First-principles data

Li10MnFe6(AsO4)(PO4)7 (space group P1) by r²SCAN+U (remark: the magnetic order is undecided) → net magnetic moment 0.09 μB/atom